Task: estimate the binary-encounter-Bethe (BEB) theory on G0W0 levels//ωB97X-D3(BJ) result for gaseous AlH3(SMe2) (name: (dimethyl sulfide)trihydridoaluminium) (remark: not checked against measurements).
Answer: rate coefficient for ionization by electron impact (Maxwell–Boltzmann distribution, k_BT_e = 2 eV) 4.4e-16 m³/s, rate coefficient for ionization by electron impact (Maxwell–Boltzmann distribution, k_BT_e = 3 eV) 3.6e-15 m³/s, rate coefficient for ionization by electron impact (Maxwell–Boltzmann distribution, k_BT_e = 5 eV) 2.3e-14 m³/s and rate coefficient for ionization by electron impact (Maxwell–Boltzmann distribution, k_BT_e = 10 eV) 1.1e-13 m³/s

Q: What does HISS give for cadmium on the zirconium site (Cd_Zr) in baddeleyite (ZrO2) (net magnetization 1 μB (q = -1), 0 μB (q = -2)) (remark: one charge is never the lowest (negative U); such values missed their lab check)?
A: The vertical photoluminescence energy for electron capture at charge -1 is 3.10 eV and the vertical photoionization energy for electron emission from charge state -2 is 5.79 eV.

Q: What does HSE06-D3(BJ)//r²SCAN+rVV10 give for the reaction O-AlMe(OiPr)* + OH → O-Al(OH)(OiPr)* + Me (ligand's substitution by a radical; following O-H* + AlMe2(OiPr) → O-AlMe(OiPr)* + CH4; the grafted Al is bonded to one O and one OH of the surface) on hydroxylated α-Al2O3(0001) with 15.3 bridging OH/nm² (1.37 nm² supercell) (remark: not checked against measurements; no saddle was found)?
A: The overall energy barrier including desorption (largest rise from any state to a later one) is 0.30 eV.

Q: What does HSE06 hybrid DFT give for a gold–indium defect pair (Au_Si–In_Si) in Si-I (charge +1, spin 1/2, about Cs symmetry, nucleus: Si with 4 Si at 2.35 to 2.36 Å, 3.73 Å from the atom with the most spin, mean of 2 alike) (remark: the isotropic part lacks core polarization)?
A: The isotropic HFCC of ²⁹Si is -12.1 MHz and the b(²⁹Si) (A∥ = a + 2b) is -4.14 MHz.

Q: What does r2SCAN meta-GGA give for an In atom (bonded to 4 O at 2.01 to 2.08 Å) in a-In-Zn-O (cation ratio In:Zn = 1:2) (pristine structure from quench run 5) (remark: such values missed their lab check, which had only other elements; a learned potential made the glass)?
A: The indium-115 quadrupolar coupling C_Q is 158 MHz and the η (EFG) is 0.82.

Task: estimate the r²SCAN with HSE06 band edges result for palladium on the zinc site (Pd_Zn) in cubic Zn4SeS3 (No. 215) (ordered alloy, under the most favorable growth conditions for the defect, Δμ_Pd = -0.58 eV and Δμ_Zn = -1.5 eV relative to the elemental phases) (remark: not converged with the cell's size; not checked against measurements).
Answer: formation energy at the VBM for charge state +2 1.41 eV

Q: What does r²SCAN+rVV10 give for the antipolar Pbca phase of ZrO2 with 12.5% Ce substitution on the cation sublattice (film constrained in plane to the (001) net of the polar phase, biaxially strained by 0%, own lowest-energy orientation, alloy modeled by one Zr28Ce4O64 SQS) (remark: not checked against measurements)?
A: The ΔE vs. polar Pca21 film is -3.7 meV per formula unit.

Task: estimate the r²SCAN+rVV10 result for the band of the W-O stretch of O bonded to Hf and three W (the 2nd highest in wavenumber of 3 such; one mode per cell) at the reacting site after the step HfCl4 → HfCl3* + Cl* on W(110) with O occupying threefold hollows at half-monolayer coverage, (2×1) (1.1 nm² surface cell) (remark: not checked against measurements; the product may have lower forms).
Answer: surface-normal component of the infrared intensity per cell 1.3 km/mol

Q: What does HSE06 hybrid DFT give for an aluminum–nitrogen defect pair (Al_La–N_O) in hexagonal La2O3 (No. 164) (lowest-energy configuration for each charge state) (remark: the supercell may bias an open shell's anisotropy; not checked against measurements)?
A: The rate of change of the formation energy with equibiaxial tensile strain in (001), charge +2, Fermi level at the top of the valence band is 123 meV/%, the minimum ∂E_form/∂ε over orientations, uniaxial tension along [100] with lateral relaxation, charge state +2, Fermi level at Ev is -62 meV/% and the upper limit over orientations of the formation energy vs. tensile strain slope, uniaxial stress along [100], charge +2, Fermi energy at the valence band edge is 81 meV/%.

Q: What does r²SCAN ΔSCF on r²SCAN+rVV10 geometries give for an F atom (bonded to Xe) of intact adsorbed XeF2 on HfO2(001) (monoclinic, hydroxylated, bridging OH at 7.6 nm⁻²) (adsorption density 0.95 nm⁻²) (remark: not checked against measurements; at best metastable, as a reacted form is lower)?
A: The initial-state contribution to the F 1s core-level shift relative to F bonded to Xe in gas-phase XeF2 is 0.95 eV.

Q: What does RPBE give for Hf migration along the hcp Ru (11-21)[1-100] symmetric tilt GB (remark: the same calculation in r2SCAN missed its lab check)?
A: The Q along [1-100] (formation + migration) is 3.02 eV, the Q along [11-2-6] (formation + migration) is 3.06 eV, the activation energy in the easiest direction minus the bulk value is -1.49 eV and the activation energy in the easiest direction minus the bulk value, plus the segregation energy is -1.95 eV.

Task: estimate the rev-vdW-DF2//r²SCAN+rVV10 result for the etch step (*O)2(*S)SiF + HF(g) + NH3(g) → (*O)(*S)SiF2 + *OH + NH3(g) (HF breaking the Si-O back bond, with NH3 as the proton's relay; S in place of one of the site's O neighbours) on OH-covered SiO2 (101) surface (α-cristobalite model) with 4.9 (Si-O)3Si-OH groups per nm² (1.63 nm² supercell) (remark: r2SCAN+rVV10 missed its lab check on barriers; a better way to the gas may need less; a higher saddle may lie on the way; the saddle covers only a later part of the step).
Answer: overall barrier including desorption (largest rise from any state to a later one) 1.77 eV